Within DFT (PBEsol), the band of the antisymmetric Si-O stretch of O bonded to two Si (one mode per cell) at the reacting site after the step O-H* + SiMe3(NMe2) → O-SiMe3* + HNMe2 on 2×1-reconstructed (100) face of silicon with each row consisting of identically oriented OH–Si–Si–H dimers (lateral cell size 1.2 nm²) (remark: not checked against measurements; the product may have lower forms) is found to have an IIR per cell (E ⊥ surface) of 220 km/mol.

Within rev-vdW-DF2, the band of the torsion of OH bonded to Si (one mode per cell) at the reacting site after the step O-SiH3* + H2O → O-SiH2(OH)* + H2 (earlier: SiH3(NiPr2) binds at O-H and loses NiPr2 as HNiPr2) on α-cristobalite SiO₂(101) slab bearing 4.9 single silanols (≡Si-OH) per square nanometer of surface (lateral cell size 1.6 nm²) (remark: not checked against measurements; the product may have lower forms; less sure, as it couples to atoms that were held) is found to have an IIR per cell (E ⊥ surface) of 63 km/mol.